Relaxed structures from a DFT study of an N vacancy near the interface of Si3N4 on the polar faces of GaN

They can include metastable forms and reference structures, such as a clean host or a free molecule. Learned potentials proposed many of the starting structures, and made any amorphous part.

A periodic cell (Ga75H21N145Si50, charge +2, net moment 1 μB), relaxed in r2SCAN:
291
Lattice="11.4786 0 0 -0.4415 11.4701 0 -0.2932 -0.2245 23.9293" pbc="T T T"
H 7.361 10.187 0.01
N 10.209 1.218 0.41
N 9.208 4.278 0.666
N 4.326 11.011 0.742
N 1.721 0.35 0.837
N 7.009 1.895 0.779
N 6.186 4.922 0.761
N 3.889 2.651 0.867
N 3.067 5.709 0.878
N 0.008 6.453 0.883
N 5.291 8.018 0.897
N 2.173 8.762 0.902
N 10.566 9.582 0.918
N 0.813 3.502 0.963
N 8.337 7.292 0.985
N 7.452 10.341 1.004
Ga 8.741 2.414 1.27
Ga 9.256 10.919 1.346
Ga 6.551 0.199 1.431
Ga 0.449 1.586 1.399
Ga 5.738 3.11 1.434
Ga 4.777 6.204 1.423
Ga 3.407 0.828 1.464
Ga 7.887 5.487 1.496
Ga 1.815 6.947 1.505
Ga 10.148 7.795 1.509
Ga 3.938 9.274 1.502
Ga 0.875 10.117 1.463
Ga 2.665 4.025 1.559
Ga 10.931 4.732 1.575
Ga 7.02 8.558 1.583
N 8.813 2.452 3.278
N 9.237 10.903 3.32
N 6.55 0.146 3.387
N 3.498 0.898 3.409
N 0.382 1.682 3.36
N 5.683 3.214 3.381
N 7.904 5.493 3.405
N 4.836 6.267 3.389
N 1.722 7.032 3.445
N 10.118 7.804 3.425
N 3.93 9.317 3.419
N 0.843 10.078 3.418
N 2.602 3.952 3.469
N 10.971 4.747 3.457
N 7.021 8.566 3.48
Ga 1.713 0.404 4.027
Ga 10.111 1.194 4.02
Ga 7.03 1.939 3.974
Ga 6.122 4.984 4.041
Ga 10.55 9.62 4.027
Ga 7.471 10.386 4.021
Ga 3.937 2.676 4.058
Ga 0.833 3.442 4.058
Ga 9.208 4.201 4.051
Ga 3.063 5.756 4.051
Ga -0.035 6.542 4.085
Ga 8.354 7.287 4.067
Ga 5.247 8.039 4.072
Ga 2.151 8.821 4.069
Ga 4.368 11.108 4.066
N 7.021 1.957 5.939
N 1.707 0.432 5.985
N 10.108 1.2 5.974
N 3.924 2.711 5.998
N 0.832 3.475 5.996
N 9.219 4.242 5.983
N 6.128 5.005 5.976
N 3.045 5.771 5.993
N -0.051 6.55 6.014
N 8.348 7.314 5.994
N 5.239 8.065 6.001
N 2.148 8.848 6.005
N 10.543 9.628 5.972
N 7.465 10.388 5.968
N 4.358 11.13 6.006
Ga 6.571 0.183 6.61
Ga 3.465 0.938 6.638
Ga 8.771 2.459 6.611
Ga 5.691 3.218 6.608
Ga 2.599 3.99 6.632
Ga 10.994 4.754 6.62
Ga 7.889 5.527 6.596
Ga 4.805 6.275 6.626
Ga 1.732 7.058 6.622
Ga 10.112 7.854 6.621
Ga 7.011 8.603 6.592
Ga 3.914 9.345 6.627
Ga 0.826 10.128 6.644
Ga 9.223 10.889 6.625
Ga 0.395 1.7 6.65
N 7.882 5.561 8.526
N 6.999 8.624 8.531
N 6.552 0.193 8.569
N 3.455 0.965 8.587
N 0.398 1.717 8.613
N 8.763 2.488 8.554
N 5.675 3.235 8.556
N 2.591 4.008 8.584
N 11.004 4.778 8.565
N 4.799 6.282 8.566
N 1.732 7.078 8.555
N 10.115 7.898 8.563
N 3.905 9.349 8.562
N 0.828 10.145 8.608
N 9.216 10.904 8.578
Ga 9.211 4.295 9.128
Ga -0.044 6.597 9.134
Ga 8.339 7.355 9.123
Ga 10.094 1.221 9.195
Ga 6.996 1.979 9.193
Ga 3.911 2.744 9.23
Ga 6.132 5.014 9.174
Ga 3.027 5.793 9.212
Ga 5.242 8.075 9.152
Ga 2.145 8.853 9.22
Ga 7.446 10.394 9.188
Ga 4.322 11.137 9.171
Ga 1.718 0.441 9.289
Ga 0.845 3.503 9.251
Ga 10.551 9.678 9.276
N 9.201 4.357 11.048
N -0.05 6.651 11.05
N 8.344 7.401 11.038
N 10.066 1.255 11.127
N 6.137 5.005 11.128
N 5.246 8.053 11.091
N 4.265 11.109 11.105
N 6.987 1.987 11.161
N 3.905 2.771 11.191
N 0.835 3.533 11.248
N 3.015 5.811 11.159
N 2.152 8.844 11.173
N 7.42 10.412 11.156
N 1.726 0.451 11.274
N 10.554 9.761 11.302
Ga 10.97 4.881 11.62
Ga 6.464 0.183 11.68
Ga 8.776 2.576 11.67
Ga 7.873 5.643 11.69
Ga 4.798 6.265 11.729
Ga 10.1 7.916 11.702
Ga 6.994 8.608 11.696
Ga 3.935 9.301 11.728
Ga 0.346 1.721 11.848
Ga 5.671 3.248 11.791
Ga 1.683 7.065 11.795
Ga 9.125 11.016 11.841
Ga 3.497 0.982 11.86
Ga 2.606 4.064 11.919
Ga 0.925 10.122 11.964
H 0.178 1.512 13.382
N 6.04 0.054 13.502
H 3.82 1.207 13.469
N 8.954 2.974 13.515
N 10.803 5.233 13.546
N 8.081 5.803 13.606
N 4.995 6.131 13.65
N 10.008 7.848 13.602
N 6.977 8.304 13.598
N 1.412 7.168 13.725
N 4.067 8.721 13.742
N 2.934 4.305 13.804
N 8.992 0.041 13.885
N 5.542 3.206 13.91
N 1.566 9.876 13.901
H -0.017 4.559 13.964
Si 9.16 4.597 14.009
H 6.513 3.443 14.144
Si 8.411 7.439 14.102
H 4.28 9.671 14.091
Si -0.21 6.859 14.22
Si 5.495 7.639 14.199
H 0.426 2.659 14.386
Si 4.516 4.691 14.402
Si 2.376 8.401 14.42
H 9.265 10.998 14.448
Si 5.516 1.387 14.524
Si 6.917 11.261 14.525
Si 8.795 1.747 14.669
N 0.516 3.402 15.09
N 7.206 1.432 15.222
Si 2.124 3.92 15.23
Si 0.863 10.69 15.153
N 1.474 0.891 15.459
N 10.648 10.667 15.644
N 9.22 4.352 15.675
N 8.487 7.915 15.799
N 6.559 10.253 15.814
N 4.615 0.533 15.904
N 10.04 1.834 15.893
N 3.298 2.801 15.893
N 5.72 7.683 15.943
N -0.401 6.784 15.975
Si 10.585 3.439 16.088
N 2.791 8.127 16.139
N 4.604 4.905 16.192
H 9.18 5.204 16.21
Si -0.141 0.828 16.252
Si 2.948 1.234 16.303
N 1.86 5.27 16.35
Si 7.083 8.714 16.331
H 7.226 5.47 16.77
Si 9.812 7.608 16.832
Si 4.354 8.016 16.827
N 1.317 10.17 16.774
Si 5.325 10.977 16.837
H 6.309 2.199 17.058
Si 4.397 3.389 17.072
Si 0.398 5.685 17.1
Si 3.291 5.403 17.225
Si -0.328 10.219 17.249
Si 2.593 9.402 17.425
N 4.325 9.664 17.431
N 10.997 4.146 17.572
N 5.582 2.416 17.748
N 10.424 8.871 17.902
N -0.125 0.33 17.974
N 2.477 1.437 17.96
N 9.365 6.417 17.986
N 7.29 9.051 17.992
N 6.917 0.249 18.121
Si 7.786 5.731 18.092
N 3.752 6.774 18.228
H 1.942 0.672 18.345
N 3.303 4.065 18.29
N 0.641 6.543 18.629
Si 9.798 3.808 18.838
Si 7.503 10.543 18.823
H 8.631 1.928 18.877
Si 2.445 2.792 19.034
N 8.101 4.299 18.995
N 6.693 6.691 18.963
Si 5.91 1.294 19.104
N 2.188 8.996 19.074
N 9.584 2.136 19.169
Si 2.126 7.284 19.202
Si 10.446 6.459 19.343
Si 10.46 0.675 19.444
Si 6.618 8.322 19.382
N 9.101 10.68 19.484
Si 5.102 6.436 19.563
Si 10.142 9.24 19.582
N 4.97 -0.019 19.877
N 10.427 4.893 20.044
N 0.96 2.885 20.061
N 3.591 2.372 20.235
N 5.416 4.846 20.166
N 9.684 7.714 20.228
N 5.07 8.088 20.151
N 6.782 9.847 20.234
Si 7.056 3.997 20.323
N 6.294 2.45 20.352
N 2.149 0.253 20.533
N 0.063 9.709 20.527
Si 1.789 9.999 20.49
Si 4.872 9.781 20.744
Si 3.767 0.751 20.775
Si 4.809 3.354 20.775
Si 0.007 4.035 20.972
N 11.031 0.787 21.214
Si 1.142 1.472 21.174
H -0.315 10.413 21.175
N 3.208 9.816 21.583
Si 9.46 7.7 21.946
Si 7.348 10.153 21.87
H 0.308 8.382 22.047
N 8.378 0.361 22.095
N 7.406 4.243 22.07
N 8.382 8.908 22.346
N 5.603 10.16 22.331
N 10.33 3.074 22.361
N 4.551 3.614 22.446
N 0.63 4.894 22.37
N 4.111 0.893 22.451
H 7.581 0.892 22.463
Si 9.865 1.184 22.5
N -0.339 7.782 22.524
N 1.74 2.299 22.598
N 9.492 5.999 22.594
H 5.58 6.066 22.552
Si 8.945 4.392 22.85
Si 5.845 4.666 22.948
Si 4.098 10.774 22.921
Si 3.499 2.358 23.08
Si -0.318 6.197 23.074
Si 0.55 3.372 23.222
H 5.039 7.848 23.807
H 1.901 8.533 23.811
H 10.297 9.292 23.831
H 8.007 7.143 23.9

A periodic cell (Ga75H21N145Si50, charge +3), relaxed in HSE06:
291
Lattice="11.4786 0 0 -0.4415 11.4701 0 -0.2932 -0.2245 23.9293" pbc="T T T"
H 7.341 10.19 0.007
N 10.223 1.214 0.406
N 9.224 4.275 0.662
N 4.341 11 0.737
N 7.02 1.888 0.795
N 6.194 4.916 0.764
N 1.73 0.343 0.853
N 3.901 2.644 0.865
N 3.075 5.703 0.894
N 0.016 6.447 0.877
N 5.299 8.01 0.904
N 2.181 8.756 0.911
N 10.575 9.572 0.917
N 0.824 3.493 0.96
N 8.348 7.286 0.98
N 7.459 10.333 0.998
Ga 8.751 2.41 1.272
Ga 9.263 10.907 1.343
Ga 6.564 0.192 1.442
Ga 0.459 1.581 1.403
Ga 5.747 3.104 1.439
Ga 4.784 6.198 1.431
Ga 3.418 0.821 1.464
Ga 7.897 5.483 1.494
Ga 1.822 6.941 1.512
Ga 10.156 7.788 1.512
Ga 3.945 9.266 1.507
Ga 0.881 10.109 1.471
Ga 2.675 4.017 1.562
Ga 10.944 4.727 1.572
Ga 7.029 8.55 1.584
N 8.818 2.449 3.278
N 9.239 10.897 3.317
N 6.553 0.139 3.393
N 3.503 0.893 3.41
N 0.383 1.678 3.362
N 5.686 3.21 3.384
N 7.907 5.489 3.404
N 4.838 6.262 3.396
N 10.12 7.797 3.428
N 3.932 9.312 3.423
N 0.844 10.072 3.424
N 2.605 3.947 3.471
N 10.975 4.743 3.455
N 1.723 7.026 3.451
N 7.024 8.561 3.481
Ga 1.715 0.399 4.023
Ga 10.112 1.189 4.016
Ga 7.033 1.935 3.972
Ga 9.212 4.199 4.049
Ga 6.125 4.98 4.042
Ga 10.55 9.614 4.028
Ga 7.473 10.379 4.022
Ga 3.94 2.671 4.058
Ga 0.834 3.438 4.057
Ga 3.064 5.751 4.052
Ga -0.034 6.537 4.086
Ga 8.356 7.282 4.068
Ga 5.249 8.034 4.074
Ga 2.153 8.815 4.072
Ga 4.37 11.102 4.069
N 7.016 1.953 5.938
N 1.703 0.428 5.984
N 10.103 1.196 5.972
N 3.92 2.708 5.998
N 0.827 3.473 5.996
N 9.214 4.241 5.982
N 6.124 5.004 5.979
N 3.041 5.769 5.996
N -0.056 6.547 6.018
N 8.342 7.311 5.997
N 5.234 8.062 6.005
N 2.144 8.844 6.01
N 10.537 9.623 5.975
N 7.46 10.382 5.97
N 4.354 11.125 6.011
Ga 6.568 0.179 6.604
Ga 3.46 0.936 6.63
Ga 0.39 1.697 6.641
Ga 8.767 2.457 6.602
Ga 5.687 3.216 6.602
Ga 2.595 3.987 6.626
Ga 10.988 4.751 6.618
Ga 7.884 5.524 6.595
Ga 4.8 6.273 6.627
Ga 1.726 7.053 6.621
Ga 10.105 7.849 6.62
Ga 7.004 8.598 6.593
Ga 3.909 9.34 6.628
Ga 0.821 10.125 6.637
Ga 9.217 10.886 6.62
N 8.753 2.486 8.548
N 7.87 5.56 8.528
N 6.982 8.619 8.538
N 6.543 0.189 8.568
N 3.444 0.963 8.583
N 0.388 1.716 8.607
N 5.665 3.235 8.554
N 2.582 4.01 8.582
N 10.991 4.778 8.568
N 4.788 6.285 8.574
N 1.719 7.075 8.561
N 10.099 7.893 8.569
N 3.894 9.345 8.572
N 0.817 10.143 8.61
N 9.203 10.901 8.577
Ga 9.198 4.292 9.119
Ga -0.058 6.594 9.132
Ga 8.322 7.353 9.125
Ga 10.083 1.22 9.18
Ga 6.987 1.977 9.178
Ga 3.9 2.744 9.215
Ga 0.835 3.502 9.238
Ga 6.119 5.013 9.169
Ga 3.017 5.791 9.209
Ga 5.23 8.073 9.16
Ga 2.13 8.849 9.208
Ga 7.434 10.388 9.182
Ga 4.312 11.139 9.153
Ga 1.707 0.443 9.274
Ga 10.535 9.673 9.261
N 9.182 4.354 11.044
N 8.314 7.402 11.047
N 10.053 1.256 11.114
N 6.973 1.983 11.149
N 6.116 5.007 11.127
N -0.068 6.652 11.058
N 5.217 8.06 11.123
N 4.25 11.112 11.096
N 3.891 2.77 11.18
N 0.822 3.536 11.238
N 3.002 5.812 11.165
N 2.128 8.841 11.184
N 7.406 10.402 11.157
N 1.712 0.454 11.27
N 10.532 9.756 11.294
Ga 10.95 4.874 11.603
Ga 6.455 0.18 11.658
Ga 8.759 2.571 11.656
Ga 7.854 5.637 11.681
Ga 4.782 6.261 11.745
Ga 10.071 7.913 11.695
Ga 6.97 8.607 11.719
Ga 3.905 9.315 11.693
Ga 3.486 0.987 11.836
Ga 0.329 1.729 11.831
Ga 5.658 3.245 11.77
Ga 1.667 7.056 11.785
Ga 9.111 11.019 11.817
Ga 2.594 4.059 11.905
Ga 0.889 10.13 11.92
H 0.156 1.53 13.374
N 6.032 0.03 13.481
H 3.839 1.206 13.464
N 8.925 2.966 13.506
N 10.771 5.22 13.531
N 8.053 5.792 13.6
N 9.967 7.84 13.598
N 6.926 8.287 13.633
N 4.978 6.111 13.668
N 1.373 7.152 13.749
N 2.93 4.289 13.795
N 8.992 0.043 13.865
N 5.537 3.184 13.89
N 3.991 8.677 13.888
N 1.533 9.88 13.907
H -0.046 4.557 13.956
Si 9.131 4.587 13.996
H 6.507 3.418 14.123
Si 8.373 7.419 14.104
Si -0.266 6.838 14.202
Si 5.452 7.609 14.249
H 4.215 9.643 14.166
H 0.419 2.691 14.375
Si 4.516 4.653 14.397
Si 2.284 8.407 14.403
H 9.258 11.002 14.427
Si 5.501 1.373 14.485
Si 6.918 11.246 14.489
Si 8.781 1.736 14.654
N 0.507 3.425 15.087
Si 0.86 10.744 15.136
N 7.189 1.404 15.204
Si 2.128 3.915 15.222
N 1.46 0.943 15.424
N 10.666 10.681 15.647
N 9.193 4.345 15.663
N 8.469 7.887 15.805
N 6.599 10.254 15.797
N 4.627 0.552 15.881
N 10.028 1.832 15.874
N 3.307 2.8 15.879
N -0.419 6.754 15.948
N 5.673 7.682 15.993
Si 10.559 3.436 16.063
Si -0.144 0.849 16.243
N 4.635 4.868 16.184
H 9.141 5.193 16.201
Si 2.943 1.24 16.286
Si 7.071 8.706 16.325
N 1.889 5.263 16.357
N 2.643 8.082 16.515
H 7.236 5.466 16.814
Si 9.816 7.604 16.818
N 1.366 10.288 16.758
Si 5.417 11.059 16.799
Si 4.36 8.04 16.947
Si 0.376 5.63 17.047
H 6.343 2.182 17.055
Si 4.424 3.35 17.057
Si 3.34 5.346 17.226
Si -0.297 10.251 17.245
N 4.382 9.745 17.357
N 10.99 4.132 17.547
Si 2.691 9.677 17.474
N 5.606 2.387 17.736
N 2.488 1.427 17.948
N 10.48 8.872 17.876
N -0.107 0.355 17.967
N 9.394 6.421 17.984
N 7.291 9.054 17.985
N 6.955 0.264 18.118
Si 7.815 5.738 18.126
N 3.787 6.744 18.244
H 1.873 0.706 18.296
N 3.348 4.029 18.289
Si 2.065 7.522 18.299
N 0.68 6.562 18.523
Si 9.829 3.821 18.845
Si 7.53 10.543 18.813
Si 2.476 2.77 19.04
N 8.143 4.319 19.038
N 6.725 6.695 19.005
N 2.217 9.056 19.02
Si 5.931 1.294 19.106
H 8.63 1.975 19.072
N 9.621 2.155 19.187
Si 10.498 6.48 19.315
Si 10.485 0.685 19.45
Si 6.639 8.333 19.386
N 9.135 10.68 19.457
Si 5.129 6.442 19.594
Si 10.179 9.245 19.566
N 4.996 -0.028 19.866
N 10.523 4.918 20.005
N 0.992 2.875 20.058
N 5.08 8.111 20.123
N 3.626 2.35 20.23
N 5.433 4.848 20.181
N 9.738 7.719 20.21
N 6.812 9.854 20.228
N 6.32 2.456 20.343
Si 7.075 4.008 20.344
N 2.173 0.244 20.527
N 0.097 9.708 20.511
Si 1.818 9.99 20.493
Si 4.901 9.794 20.742
Si 3.791 0.731 20.779
Si 4.833 3.343 20.779
Si 0.035 4.025 20.975
H -0.275 10.434 21.137
N 11.06 0.776 21.213
Si 1.171 1.466 21.172
N 3.241 9.823 21.566
Si 9.492 7.691 21.931
Si 7.383 10.148 21.864
H 0.328 8.372 22.046
N 8.413 0.353 22.086
N 7.42 4.239 22.08
N 10.354 3.069 22.347
N 8.405 8.891 22.317
N 5.632 10.161 22.321
N 4.569 3.601 22.444
N 0.652 4.884 22.372
N 4.134 0.885 22.45
H 7.616 0.879 22.457
Si 9.895 1.179 22.505
N -0.319 7.769 22.516
N 1.761 2.294 22.594
N 9.515 5.987 22.571
H 5.587 6.053 22.553
Si 8.965 4.387 22.854
Si 4.127 10.771 22.923
Si 5.857 4.655 22.954
Si 3.516 2.349 23.08
Si -0.302 6.185 23.071
Si 0.568 3.364 23.222
H 5.045 7.834 23.817
H 1.903 8.527 23.824
H 10.309 9.276 23.832
H 8.025 7.142 23.896

A periodic cell (Ga75H21N145Si50, charge +3), relaxed in HSE06:
291
Lattice="11.4786 0 0 -0.4415 11.4701 0 -0.2932 -0.2245 23.9293" pbc="T T T"
H 7.355 10.223 0.011
N 10.225 1.234 0.405
N 9.257 4.356 0.597
N 0.11 6.6 0.588
N 6.208 4.947 0.721
N 1.739 0.392 0.844
N 7.046 1.928 0.761
N 3.898 2.677 0.846
N 3.1 5.745 0.823
N 10.597 9.617 0.811
N 4.355 11.054 0.755
N 0.824 3.533 0.927
N 5.322 8.051 0.89
N 2.219 8.826 0.857
N 8.362 7.321 0.955
N 7.477 10.368 0.999
Ga 8.774 2.456 1.262
Ga 9.278 10.946 1.349
Ga 6.583 0.238 1.444
Ga 0.465 1.617 1.414
Ga 5.756 3.137 1.409
Ga 4.804 6.234 1.406
Ga 1.865 7.007 1.432
Ga 10.187 7.83 1.405
Ga 0.907 10.155 1.442
Ga 3.424 0.865 1.475
Ga 2.687 4.067 1.523
Ga 10.995 4.851 1.452
Ga 7.902 5.517 1.461
Ga 3.974 9.312 1.507
Ga 7.042 8.589 1.594
N 8.842 2.487 3.252
N 11.002 4.814 3.348
N 10.152 7.83 3.332
N 9.264 10.924 3.303
N 6.577 0.176 3.386
N 3.518 0.925 3.409
N 0.399 1.715 3.355
N 5.703 3.239 3.354
N 2.623 3.986 3.43
N 7.925 5.519 3.365
N 4.857 6.291 3.366
N 1.744 7.064 3.377
N 3.955 9.344 3.415
N 0.86 10.103 3.388
N 7.046 8.591 3.478
Ga 1.731 0.429 4.025
Ga 10.13 1.221 4.015
Ga 7.052 1.974 3.97
Ga 3.954 2.708 4.047
Ga 0.848 3.49 4.018
Ga 9.249 4.244 4.005
Ga 6.144 5.008 4.025
Ga 3.078 5.787 4.026
Ga -0.007 6.582 4.045
Ga 8.391 7.309 4.036
Ga 10.574 9.635 4.008
Ga 7.493 10.411 4.025
Ga 5.268 8.059 4.071
Ga 2.171 8.845 4.051
Ga 4.39 11.137 4.07
N 7.038 1.977 5.928
N 9.245 4.262 5.939
N 10.559 9.638 5.949
N 1.721 0.447 5.976
N 10.122 1.215 5.961
N 3.937 2.731 5.983
N 0.842 3.5 5.959
N 6.147 5.022 5.957
N 3.057 5.793 5.966
N -0.032 6.571 5.974
N 8.374 7.329 5.963
N 5.257 8.08 5.994
N 2.163 8.863 5.984
N 7.484 10.404 5.963
N 4.375 11.148 6.003
Ga 6.589 0.2 6.61
Ga 3.48 0.957 6.637
Ga 0.41 1.722 6.638
Ga 8.79 2.482 6.598
Ga 5.705 3.236 6.603
Ga 2.61 4.01 6.618
Ga 11.011 4.776 6.605
Ga 7.912 5.541 6.577
Ga 4.819 6.288 6.618
Ga 1.746 7.074 6.614
Ga 10.132 7.866 6.614
Ga 7.032 8.613 6.586
Ga 3.928 9.359 6.625
Ga 0.841 10.141 6.639
Ga 9.243 10.902 6.623
N 8.776 2.495 8.543
N 5.683 3.24 8.549
N 11.012 4.787 8.55
N 7.897 5.564 8.509
N 1.739 7.083 8.548
N 7.013 8.625 8.525
N 6.564 0.198 8.565
N 3.465 0.971 8.586
N 0.409 1.726 8.602
N 2.598 4.017 8.569
N 4.807 6.285 8.557
N 10.129 7.901 8.556
N 3.913 9.353 8.558
N 0.838 10.147 8.603
N 9.231 10.907 8.576
Ga 9.224 4.299 9.129
Ga -0.034 6.599 9.141
Ga 8.352 7.356 9.123
Ga 5.251 8.077 9.149
Ga 10.105 1.228 9.193
Ga 7.007 1.984 9.191
Ga 3.916 2.753 9.23
Ga 0.853 3.512 9.247
Ga 6.143 5.018 9.167
Ga 3.034 5.796 9.214
Ga 2.153 8.855 9.226
Ga 7.457 10.398 9.186
Ga 4.332 11.14 9.173
Ga 1.726 0.444 9.288
Ga 10.563 9.678 9.281
N 8.354 7.391 11.04
N 10.075 1.249 11.131
N 9.208 4.346 11.053
N 6.145 4.997 11.12
N -0.047 6.639 11.061
N 5.249 8.046 11.088
N 4.273 11.099 11.108
N 6.993 1.982 11.16
N 3.901 2.772 11.195
N 0.836 3.532 11.243
N 3.015 5.804 11.165
N 2.153 8.833 11.185
N 7.426 10.407 11.157
N 1.73 0.438 11.277
N 10.561 9.749 11.315
Ga 10.972 4.872 11.637
Ga 6.47 0.177 11.689
Ga 8.781 2.565 11.682
Ga 7.879 5.631 11.692
Ga 4.804 6.252 11.727
Ga 10.107 7.902 11.72
Ga 6.999 8.598 11.693
Ga 3.937 9.288 11.738
Ga 5.671 3.241 11.789
Ga 1.683 7.054 11.816
Ga 9.13 11.008 11.834
Ga 3.502 0.975 11.855
Ga 0.357 1.719 11.85
Ga 2.599 4.061 11.94
Ga 0.933 10.111 11.986
H 0.212 1.529 13.398
N 6.036 0.054 13.513
H 3.805 1.19 13.475
N 8.961 2.951 13.533
N 10.803 5.202 13.58
N 8.085 5.778 13.611
N 4.997 6.098 13.644
N 10.009 7.812 13.623
N 6.975 8.28 13.588
N 2.89 4.313 13.844
N 1.403 7.13 13.755
N 4.061 8.682 13.751
N 8.976 0.032 13.92
N 5.513 3.179 13.91
H -0.018 4.529 13.99
Si 9.157 4.572 14.028
N 1.572 9.819 13.953
Si 8.402 7.416 14.097
H 4.268 9.625 14.114
H 6.476 3.425 14.16
Si 5.494 7.61 14.191
Si -0.215 6.828 14.253
Si 4.487 4.669 14.406
Si 5.503 1.377 14.532
H 0.456 2.65 14.462
Si 2.39 8.341 14.463
H 9.246 10.979 14.467
Si 6.897 11.261 14.555
Si 8.79 1.733 14.697
N 7.193 1.428 15.243
N 0.523 3.388 15.169
Si 0.876 10.593 15.228
Si 2.117 3.952 15.307
N 1.472 0.796 15.528
N 9.198 4.324 15.7
N 10.646 10.616 15.678
N 8.465 7.911 15.793
N 6.513 10.243 15.835
N 4.585 0.503 15.909
N 10.049 1.812 15.927
N 3.251 2.77 15.915
N 5.728 7.67 15.916
N -0.423 6.767 16.036
Si 10.579 3.429 16.124
N 4.555 4.854 16.169
H 9.145 5.17 16.24
N 2.818 8.013 16.172
Si -0.143 0.778 16.272
Si 2.944 1.199 16.323
Si 7.053 8.701 16.313
N 1.832 5.274 16.495
H 6.996 5.547 16.809
Si 9.75 7.565 16.836
Si 5.235 10.911 16.847
Si 4.393 7.919 16.878
N 1.283 10.004 16.862
H 6.242 2.136 17.051
Si 4.354 3.37 17.068
Si 0.359 5.714 17.211
Si 3.325 5.436 17.296
Si -0.36 10.16 17.271
Si 2.547 9.175 17.525
N 4.27 9.589 17.493
N 10.933 4.16 17.627
N 5.531 2.382 17.746
N 10.317 8.841 17.915
N -0.147 0.26 18.014
N 2.473 1.389 17.982
N 9.227 6.386 17.979
N 7.241 9.02 18.003
N 6.847 0.226 18.12
Si 7.658 5.714 18.098
N 4.067 6.712 18.145
H 1.921 0.628 18.349
N 3.297 4.041 18.321
H 8.589 1.807 18.767
Si 9.676 3.73 18.8
N 0.359 6.577 18.821
Si 7.425 10.532 18.802
N 7.994 4.232 18.912
Si 2.418 2.759 19.019
Si 5.857 1.283 19.099
N 9.503 2.061 19.138
N 6.782 6.678 19.189
N 2.095 8.846 19.234
Si 10.206 6.307 19.363
Si 6.565 8.325 19.41
Si 10.431 0.646 19.456
Si 5.094 6.443 19.54
Si 9.963 9.221 19.529
N 9.027 10.666 19.509
N 4.924 -0.038 19.892
Si 0.948 7.747 19.931
N 0.886 2.779 20.017
N 10.233 4.757 20.093
N 5.377 4.838 20.165
N 5.042 8.093 20.192
N 6.738 9.861 20.235
N 3.515 2.359 20.275
Si 6.994 3.992 20.286
N 9.593 7.677 20.268
N 6.236 2.442 20.356
N 2.106 0.193 20.538
N 0.067 9.318 20.494
Si 1.867 9.997 20.557
Si 3.732 0.745 20.785
Si 4.758 3.352 20.757
Si 4.837 9.776 20.751
Si -0.099 3.879 20.922
N 10.996 0.711 21.211
Si 1.101 1.407 21.166
H -0.277 9.214 21.446
N 0.944 7.169 21.624
N 3.21 9.822 21.652
H 1.823 6.68 21.808
Si 8.926 7.505 21.793
Si 7.246 10.182 21.863
N 7.439 4.328 22.017
N 8.366 0.307 22.162
N 10.291 3.004 22.32
N 0.613 4.708 22.275
N 5.572 10.176 22.339
N 4.096 0.897 22.448
N 4.538 3.622 22.433
N 8.174 8.809 22.365
Si 9.859 1.137 22.507
H 5.559 6.085 22.515
N 9.626 6.089 22.455
H 7.606 0.823 22.626
N 1.718 2.215 22.584
Si 8.991 4.394 22.79
Si -0.087 6.192 22.756
Si 5.835 4.686 22.909
Si 4.094 10.804 22.947
Si 3.487 2.36 23.064
Si 0.531 3.273 23.193
H 10.282 9.416 23.725
H 5.07 7.89 23.803
H 1.971 8.611 23.769
H 7.95 7.23 23.887
